Q: What does r2SCAN, for one domain at 0 K give for zirconium tin oxide (Zr₃SnO₈) [No. 3]?
A: The magnitude of the longitudinal piezoelectric coefficient d33 along c is 0.0 pC/N.

Q: What does r2SCAN, for one domain at 0 K give for lanthanum titanium tantalum oxide (LaTiTaO₆) [No. 19]?
A: The magnitude of the longitudinal piezoelectric coefficient d33 along c is 0.0 pC/N.

Task: estimate the r2SCAN, for one domain at 0 K result for CaCO₃ [No. 155].
Answer: magnitude of the longitudinal piezoelectric coefficient d33 along c 0.0 pC/N

Q: What does r2SCAN, for one domain at 0 K give for potassium terbium chromium oxide (KTbCr₂O₈) [No. 19]?
A: The magnitude of the longitudinal piezoelectric coefficient d33 along c is 0.0 pC/N.